Ti-Pt-Cu-Ag compound Ti2Pt6Cu3Ag (Cm, no. 8)
functional: PET-OMAD-S (machine-learned potential)
bulk modulus K: 205 GPa

cesium manganese bromide Cs2MnBr6 (Fm-3m, no. 225), manganese-site niobium, 1 in 4
functional: r²SCAN
net magnetic moment of the simulation cell (spin only): 10 μ_B
largest on-site spin moment: 3.579 μ_B

delta-Cr
functional: r2SCAN+SOC
N(E) within ~0.4 eV of EF: 0.704 states/eV per atom

Pd2SeS3 (P2_1, no. 4)
functional: HSE
remark: doubtful: it relaxed to a cell whose proportions differ from the given one's by over 8%
E_form: -0.42 eV atom⁻¹

calcium vanadium boride CaVB4 (P6/mmm, no. 191), vanadium-site titanium, 1 in 4
functional: TPSS
remark: doubtful: it includes the strain energy of another functional's geometry
substitutional energy: -0.78 eV

InGa4AlAs3N3 (P1, no. 1)
functional: r²SCAN
calculated electronic band gap: 0.22 eV

Hf-Co-Al compound HfCo2Al5 (I4/mmm, no. 139), cobalt-site manganese, 1 in 8
functional: r²SCAN
N(E) within ~0.4 eV of EF: 0.361 states/eV per atom
spin polarization around the Fermi energy: 1.37 %
net magnetic moment of the simulation cell (spin only): 6.196 μ_B
largest on-site spin moment: 3.319 μ_B

InGa3N2As2 (R3m, no. 160), (11-20) surface, 9.1 Å film
functional: r²SCAN
calculated electronic band gap: 0.28 eV

Nb-Au compound NbAu2 (P6/mmm, no. 191), gold-site indium, 1 in 18
functional: GGA-PBEsol
N(E) within ~0.4 eV of EF: 0.542 states/eV per atom

La6Hf2Sc (Immm)
functional: GGA-PBEsol
E_form: 0.15 eV atom⁻¹

Hf2Ta2WC5 (R-3m), Cr substituting for W, 1 in 4
functional: SevenNet-l3i5 (machine-learned potential)
substitutional energy: -0.06 eV

Nb-Ru-Rh-Pt compound NbRuRhPt (Pmmm, no. 47), neutral rhodium monovacancy, 32-atom cell, from the pure elements
functional: GGA-PBEsol
formation enthalpy: 2.96 eV

Y-Ag-Au-Zn compound Y6AgAuZn4 (I4/mmm, no. 139)
functional: r2SCAN+rVV10
E_form: -0.49 eV atom⁻¹

V4ZnC2S (P-6m2, no. 187), (11-20) surface, 4.5 Å film
functional: LDA
remark: doubtful: it includes the strain energy of another functional's geometry
surface formation energy: 2.67 J m⁻²

BaSbAs (P2_1/m, no. 11), (010) surface, 10.7 Å film
functional: r²SCAN
calculated electronic band gap: 0.00 eV

RbCl2F (Cm, no. 8), fluorine-site sulfur, 1 in 9
functional: HSE
remark: doubtful: it relaxed to a cell whose proportions differ from the given one's by over 8%
substitutional energy: 3.19 eV

Mg2Sc6CO (Fm-3m, no. 225)
functional: vdW-DF3-opt1
N(E) within ~0.4 eV of EF: 0.945 states/eV per atom

Co-Cu-In-Bi compound CoCuInBi (Pmn2_1, no. 31)
functional: r²SCAN
cell parameter a: 4.004 angstrom
unit cell dimension b: 6.673 angstrom
unit cell dimension c: 5.306 angstrom
theoretical density: 10.45 g cm⁻³
average nearest-neighbor distance: 2.611 angstrom
average distance d_avg from Bi to the 7 nearest atoms: 2.869 angstrom

lead osmium oxide PbOsO3 (I4_1/amd, no. 141), neutral osmium self-interstitial, 40-atom cell, from the pure elements
functional: GGA-PBEsol
formation enthalpy: 4.48 eV

Zr6NO2 (Pnnm, no. 58)
functional: r²SCAN
N(E) within ~0.4 eV of EF: 0.531 states/eV per atom

hafnium oxide Hf6O (R-3, no. 148), neutral hafnium monovacancy, 28-atom cell
functional: GGA-PBEsol
N(E) within ~0.4 eV of EF: 0.697 states/eV per atom

scheelite-type YAsO4
functional: r²SCAN
C44: 71.88 GPa
polycrystalline Poisson's ratio ν (Hill average): 0.294
longitudinal wave speed cL in a polycrystal: 6.986 km s⁻¹
polycrystalline transverse sound velocity: 3.776 km s⁻¹
θD^el: 552.6 K

SrHfP2 (R3m)
functional: r2SCAN+rVV10+SOC
N(E) within ~0.4 eV of EF: 0.130 states/eV per atom

copper manganese sulfide CuMn5S8 (F-43m, no. 216), neutral sulfur monovacancy (next to 1 Cu and 3 Mn), 28-atom cell, from the pure elements
functional: GGA-PBEsol
formation enthalpy: 2.48 eV

Sc4Ni8Pt8ZnAu3 (Fmm2)
functional: GGA-PBEsol
N(E) within ~0.4 eV of EF: 0.791 states/eV per atom
E_mix (ref. ScNi2Pt2Au and ScNi2Pt2Zn, both Imm2): -7.220 meV per atom

Si7Ge4Sn3 (Cm, no. 8)
functional: HSE
calculated widest gap in the density of states around EF: 0.801 eV
calculated energy separation between the highest filled and lowest empty states: 0.801 eV

uranium antimonide USb (Pm-3m, no. 221), (110) surface, 15.6 Å film
functional: rVV10
net magnetic moment μ: 1.50 Bohr magnetons per atom

Nb2W2S5Te3 (Cm, no. 8), sulfur-site chlorine (site 2 of 5), 1 in 10
functional: HSE06+D3(BJ)
remark: doubtful: the cells may differ in a second way, such as a distortion that only some of them made, so their differences needn't come from the stated change
N(E) within ~0.4 eV of EF: 0.226 states/eV per atom

Ag-Zn-Al compound Ag3ZnAl6 (P-3m1, no. 164), neutral silver-on-zinc antisite, 40-atom cell
functional: GGA-PBEsol
N(E) within ~0.4 eV of EF: 0.326 states/eV per atom

scandium palladium sulfide ScPd5S (P4/mmm, no. 123), neutral scandium self-interstitial, 28-atom cell, from the pure elements
functional: r²SCAN
remark: doubtful
formation enthalpy: -0.53 eV

gadolinium bismuth oxide GdBiO4 (P2_1/c, no. 14), (001) surface, 7.7 Å film
functional: GGA-PBEsol
VBM depth below vacuum: 5.90 eV

barium aluminum telluride BaAl2Te4 (P4/nbm, no. 125), (100) surface, 12.7 Å film
functional: HSE
calculated electronic band gap: 2.64 eV